In3GaTe2S2 in #156 / PBE+D3(BJ) / harmonic average of the effective mass of holes over crystal directions: 0.225 mₑ
ZnSnO2 in P4/nmm, 2 + 2 superlattice / r2SCAN+rVV10 / harmonic average of the effective mass of holes over crystal directions: 0.628 mₑ
Rb2Li2SeS in #11, 2/2 SL / PBEsol / harmonic average of the effective mass of holes over crystal directions: 0.990 mₑ
chalcopyrite-type ZnGeP2 / mBJ / harmonic average of the effective mass of holes over crystal directions: 0.283 mₑ; vs measured: hole mass 0.5 m_e (chalcopyrite)
bismuth scandium oxide BiScO3 in #161 / RPBE (remark: doubtful) / harmonic average of the effective mass of holes over crystal directions: 2.078 mₑ
GaAl2PAs2 in #44 / PBE / harmonic average of the effective mass of holes over crystal directions: 0.219 mₑ
ordered SnS0.5Se0.5 in #31 / rVV10 / harmonic average of the effective mass of holes over crystal directions: 0.297 mₑ
GeSSe in P3m1 / r2SCAN+D3(BJ) (remark: doubtful) / harmonic average of the effective mass of holes over crystal directions: 0.516 mₑ